DFT results

hcp Pd in P63/mmc, +2.25% shear strain between [1-100] and [0001] / rev-vdW-DF2 (remark: without LO-TO splitting) / highest phonon wavenumber at q = 0 (without LO–TO splitting) 219 1/cm
Ba4OBr6 in P63mc / DFT (PBE) / mean atomic volume 35 Å³ per atom